Calculated properties

crystal	symmetry	case	method	remark	γ$_{surf}$ [J m-2]
barium lanthanum telluride (BaLaTe$_{2}$)	R-3m, #166	(10-10) face, 8.0 Å film	HSE06 hybrid DFT	doubtful: it includes the strain energy of another functional's geometry	0.7
LaPt$_{2}$Zn$_{4}$ intermetallic	P4$_{2}$/mnm, #136	(0 0 1) face, 10.5 Å film	r2SCAN+SOC	doubtful: it includes the strain energy of another functional's geometry	1.3
rutile lead(IV) oxide	-	(1 0 0) face, 10.0 Å film	N12	-	0.7
Hg$_{3}$ZnSe$_{2}$Te$_{2}$	R3m, #160	(11-20) face, 4.4 Å film	r2SCAN meta-GGA	-	0.1
indium gallium telluride (InGaTe$_{3}$)	P2$_{1}$/c, #14	(0 0 1) face, 5.5 Å film	r2SCAN meta-GGA	-	0.2
Co$_{2}$PtAl$_{3}$ intermetallic	P4/mmm, #123	(1 0 1) face, 10.7 Å film	HSE06 hybrid DFT	doubtful: it includes the strain energy of another functional's geometry	2.4
Ti$_{2}$Pd$_{3}$ intermetallic	Cmcm, #63	(0 1 0) face, 9.4 Å film	DFT (PBEsol)	-	1.8
hafnium zirconium cobalt arsenide (HfZrCoAs)	P2$_{1}$/m, #11	(1 0 0) face, 9.9 Å film	PET-OMat-S (machine-learned potential)	-	1.3
CoPt6Ni5	Cmmm	(010) surface, 11.4 Å film	DFT (PBEsol)	-	2.4
Cd$_{5}$S$_{2}$Se$_{2}$Te	Cm, #8	(0 1 0) face, 6.4 Å film	DFT (PBEsol)	-	0.4
cesium lithium copper bromide (CsLiCu$_{2}$Br$_{4}$)	I222, #23	(0 0 1) face, 13.5 Å film	HISS+SOC	doubtful: it includes the strain energy of another functional's geometry	0.1
Ir2Sn3	C2/c	(010) surface, 6.0 Å film	PET-OMAD-S (machine-learned potential)	-	1.1
Ga$_{3}$Al$_{3}$Sb$_{2}$PAs$_{3}$	Cm, #8	(0 1 0) face, 6.1 Å film	PET-OMat-S (machine-learned potential)	-	0.6
PdAl	P213	(110) surface, 3.4 Å film	optB88-vdW	doubtful: it includes the strain energy of another functional's geometry	1.6
lithium sulphide	P6$_{3}$/mmc, #194	(11-20) face, 7.8 Å film	r2SCAN meta-GGA	-	0.5
α′-Ag$_{3}$In	Pm-3m, #221	(3 1 1) face, 5.0 Å film	r2SCAN meta-GGA	-	0.8
Ni2Sn3	P63/mmc	(0001) surface, 18.5 Å film	DFT (PBEsol)	-	1.0
strontium tin telluride (SrSn$_{2}$Te$_{3}$)	P-3m1, #164	(11-20) face, 11.3 Å film	revTPSS	doubtful: it includes the strain energy of another functional's geometry	0.4
LaRhPF	P4/nmm, #129	(1 0 0) face, 3.9 Å film	r2SCAN+SOC	doubtful: it includes the strain energy of another functional's geometry	1.0
LaAu$_{2}$In intermetallic	P6$_{3}$/mmc, #194	(11-20) face, 12.0 Å film	r2SCAN meta-GGA	-	0.9
BaZnIn$_{3}$ intermetallic	I4mm, #107	(1 0 0) face, 7.1 Å film	PBEsol+D3(BJ)	doubtful: it includes the strain energy of another functional's geometry	1.1
SrAu2Sn2	P4/nmm	(100) surface, 7.0 Å film	r2SCAN meta-GGA	-	0.7
TeSO4	Ima2	(100) surface, 9.9 Å film	DFT (PBEsol)	-	0.5
barium lanthanum selenide (BaLa$_{2}$Se$_{3}$)	P-3m1, #164	(10-10) face, 15.0 Å film	AM05	doubtful: it includes the strain energy of another functional's geometry	1.2
calcium lanthanum nitride (Ca$_{5}$LaN$_{4}$)	C2/m, #12	(0 1 0) face, 5.4 Å film	HSE06 hybrid DFT	doubtful: it includes the strain energy of another functional's geometry	1.1
CaLa$_{2}$Ni$_{2}$ intermetallic	Cmmm, #65	(1 0 0) face, 8.3 Å film	r2SCAN meta-GGA	-	0.8
lanthanum nickel germanide (LaNi$_{4}$Ge$_{2}$)	I4/mcm, #140	(1 0 1) face, 5.2 Å film	DFT (PBEsol)	-	1.4
MnFeSn$_{4}$ intermetallic	I422, #97	(1 0 0) face, 6.5 Å film	r2SCAN meta-GGA	doubtful: it includes the strain energy of another functional's geometry	0.9
HfZr2NbN4	R-3m	(11-20) surface, 6.4 Å film	r2SCAN+SOC	doubtful: it includes the strain energy of another functional's geometry	2.7
vanadium mononitride	I4$_{1}$md, #109	(1 1 0) face, 5.6 Å film	HSE06 hybrid DFT	doubtful: it includes the strain energy of another functional's geometry	3.4
Pt$_{7}$Ag$_{5}$ intermetallic	P2/m, #10	(1 0 0) face, 5.9 Å film	r2SCAN meta-GGA	-	1.7
Co$_{2}$Pt$_{2}$Ni$_{5}$ intermetallic	C2/m, #12	(1 0 0) face, 10.2 Å film	HISS	doubtful: it includes the strain energy of another functional's geometry	1.5